With PET-OMat-S (machine-learned potential), we obtain for MgZnSeTe (space group Pmm2) (+1% biaxial strain in the (001) plane) (remark: without LO-TO splitting) a highest phonon wavenumber at q = 0 (without LO–TO splitting) of 266 1/cm. Calculations on ordered Si$_{0.5}$Ge$_{0.5}$O$_{2}$ (space group #1) (at 4 GPa) with r²SCAN yield a relative volume change of -22.44 %. With SevenNet-l3i5 (machine-learned potential), we obtain for Mn3FeSb4 (space group P2/m) a bulk modulus B of 46 GPa. Calculations on ordered PtSi$_{0.75}$Ge$_{0.25}$ (space group #6) with GGA-PBE yield a formation energy of -0.61 eV per atom. Calculations on Zn$_{2}$CdMg$_{3}$O$_{6}$ (space group #156) with GGA-PBEsol yield a formation energy of -1.99 eV per atom. Calculations on Ba2TiPbO6 (space group Fm-3m) with HSE yield a computed VBM–CBM gap of 2.52 eV. With GFN1-xTB (tight binding), we obtain for In$_{3}$PAs$_{2}$ (space group #119) (remark: without LO-TO splitting) a highest phonon wavenumber at q = 0 (without LO–TO splitting) of 331 1/cm. Calculations on ZrVSi2 (space group Pmc21) with GGA-PBEsol yield a density of states within about 0.2 eV of the Fermi energy of 0.675 states/eV per atom.